First-principles data

crystal, space group, case, functional, remark, result
monoclinic YFe2O4, C2/m, "neutral vacancy on the oxygen sublattice (next to 1 Fe), 28-atom simulation cell", DFT (r2SCAN), doubtful: a label or description may not fit the structure that was computed, computed widest gap near the Fermi level 0.613 eV; computed gap between filled and empty levels 0.173 eV
orthorhombic Ti5GeSi2, Ama2, "neutral silicon self-interstitial, relative to the pure elements, supercell of 32 atoms", DFT (PBEsol), -, formation energy -0.50 eV